Calculated properties

bare Rh(111) surface, Cl atom (bonded to 3 Rh of the surface) of reacted ClF3 (split into Cl (on Rh) and 3 × F (on Rh)), surface coverage 1.01 nm⁻² by PBEsol ΔSCF on r²SCAN+rVV10 geometries (remark: its lab check passed, but had no case like this; other products may be lower) -> Fermi-referenced Cl 2p3/2 XPS binding energy calibrated to a single measured peak 198.72 eV
wurtzite GaN in P63mc, interstitial Pt, in its lowest form at each charge by r²SCAN (remark: not checked against measurements) -> lowest principal value of the defect elastic dipole, q = +2, Fermi energy at the valence-band maximum (expansion positive) 25.9 eV, intermediate principal value of the elastic dipole tensor (positive = expansive) for charge state +2, Fermi level at the VBM 28.8 eV, maximum principal elastic dipole, charge +2, EF − E_VBM = 0 (positive for expansion) 32.3 eV